Simulation summary

At the rev-vdW-DF2 level, tetragonal Zr2N (001) (P42/mnm) (film thickness 6.6 Å) shows a theoretical Eg of 0.00 eV.

According to DFT (r2SCAN), a Ga dopant on a Ni site (GaNi) in orthorhombic MnNiF4 (Cmmm) (1 in every 4 substituted) (remark: doubtful: it includes the strain energy of another functional's geometry) has a ΔE_sub of 0.25 eV.

At the optB86b-vdW level, a sheet of WMoS2Te2 (under +2.4% of biaxial strain in its plane) shows an electron affinity χ of 4.15 eV.

According to DFT (PBE), monoclinic Li12Cl9I2Br (C2/m) has a theoretical Eg of 3.86 eV.

According to SevenNet-l3i5 (machine-learned potential), Sn2Ge3Se2TeS2 (Cm) has a bulk modulus of 23 GPa.

According to DFT (PBE), a neutral Si vacancy (VSi) (next to 3 Hf, 9 Si, 1 Ti and 1 W) in orthorhombic Hf2TiWSi8 (C222) (supercell size: 24 atoms, reference: pure elements) has a ΔEf of 1.90 eV.

According to DFT (r2SCAN), the (0001) surface of MgCuO3 (R-3) (4.6 Å film) has an average nearest-neighbour interatomic distance of 1.904 Å, a geometric slab thickness excluding atomic radii of 2.990 Å and a minimum nearest-neighbour distance of 1.901 Å.

At the HSE03 level, wolframite-type scandium tantalate (001) (film thickness 5.1 Å) shows a theoretical Eg of 4.15 eV.